DFT results

YSc4 in I4/mmm was studied in PET-OMAD-S (machine-learned potential), where its mean atomic volume equals 24.9 Å^3/atom. The (100) face of tetragonal NaBaAgSnSe4 in I-4 (film thickness 3.7 Å) was studied in mBEEF, where its calculated lowest direct bandgap equals 2.288 eV.